Calculated properties

diffusion of the Al vacancy along the Σ3 (112)[1-10] symmetric tilt grain boundary in L12 Al3Sc by DFT-PBEsol (remark: not checked against measurements) => E_seg relative to the same defect in bulk Al₃Sc (negative = bound) -0.20 eV
diffusion of the interstitial O along the coincidence interface of Al3Sc(111) with O-terminated α-quartz SiO2(0001), 3:4 surface unit cells, twist angle 30°, in-plane strain in SiO₂ of 1.7% and 1.7% by DFT-PBEsol (remark: the same calculation in r2SCAN missed its lab check; an idealized interface; a lower structure may exist) => E_seg relative to the same defect in bulk Al₃Sc (negative = bound) -1.93 eV
diffusion of the Sc vacancy along the coincidence interface of Al3Sc(111) with Ta-terminated WC-type TaN(0001), 1:4 surface unit cells, twist angle 0°, in-plane strain in TaN of -1.6% and -1.6% by DFT (r2SCAN) (remark: this method missed its lab check; an idealized interface) => E_seg relative to the same defect in bulk Al₃Sc (negative = bound) 0.24 eV